Computed values

When P substituting for O (site 3 of 3) in Sr3MoO6 [P21/c] (1 in 24) is calculated with HSE06, the avg. dopant–NN distance is 1.695 Å and the volumetric strain based on volume per atom is 2.338 %.
When Br substituting for O (3-fold site) in LuSeO3F [P21/m] (1 in 12) is calculated with HSE06, the avg. dopant–NN distance is 2.694 Å and the volumetric strain based on volume per atom is 3.679 %.
We ran r2SCAN on a Br-for-O substitution (site 4 of 5) in LiHFeAsO₅ [P1̄] (1 out of 20) (remark: not the ground state; doubtful: a label or description may not fit the structure that was computed) and found that its avg. dopant–NN distance is 2.159 Å.
When a S-for-O substitution in Ca₂BiSbO₆ [R3̄] (x_S = 16.7%) is calculated with PBEsol, the avg. dopant–NN distance is 2.597 Å and the volumetric strain based on volume per atom is 8.296 %.
We ran r2SCAN on a Cl-for-O substitution (site 1 of 2) in FeSO₄F [C2/c] (1 out of 16) (remark: not the ground state) and found that its avg. dopant–NN distance is 2.031 Å and its volumetric strain based on volume per atom is 8.845 %.
We ran HSE06 on Se substituting for O (5-fold site) in Cs3ReO4 [Imm2] (1 in 16) and found that its avg. dopant–NN distance is 2.502 Å and its volumetric strain based on volume per atom is 4.279 %.
When a Te-for-I substitution (site 3 of 4) in Cs₂HgI₄ [P2₁] (1 out of 16) is calculated with r2SCAN, the avg. dopant–NN distance is 2.703 Å and the volumetric strain based on volume per atom is -2.576 %.
When a H-for-O substitution (2-fold site) in palmierite-type Sr₃V₂O₈ (1 out of 16) is calculated with r2SCAN (remark: doubtful: the cell's symmetry or starting geometry may have kept it from a lower structure), the avg. dopant–NN distance is 1.717 Å.
When Br substituting for S (site 2 of 3) in NaAlP2S6 [Fdd2] (1 in 24) is calculated with HSE06 (remark: doubtful: a label or description may not fit the structure that was computed), the avg. dopant–NN distance is 2.476 Å.
We ran r2SCAN on a Fe-for-Cr substitution in HfCrN [P4/nmm] (1 out of 8) (remark: doubtful) and found that its avg. dopant–NN distance is 2.111 Å.
When a S-for-O substitution in ReOCl₄ [I4] (1 out of 5) is calculated with r²SCAN+rVV10, the avg. dopant–NN distance is 2.051 Å and the volumetric strain based on volume per atom is 6.758 %.
When Pb substituting for Cu in CuCNS [P63mc] (1 in 8) is calculated with r2SCAN, the avg. dopant–NN distance is 2.445 Å and the volumetric strain based on volume per atom is 3.400 %.